Calculated properties

At the r2SCAN molecular dynamics level, one impact of a neutral 50 eV Ar atom on Cl-passivated 2×1 Si(100) surface with each dimer atom capped by a single Cl (incident at 75° from the normal, on a line that passes 1.52 Å from Cl 1.9 Å above the top and 0.90 Å from Cl 1.9 Å above the top, slab at 0 K) (remark: not checked against measurements; one trajectory, not a mean) shows a number of target bonds broken and not re-formed of 0.00.